the tetragonal Ti3P(100) surface (space group I-4) was studied in DFT (r2SCAN), where its work function equals 3.6 eV.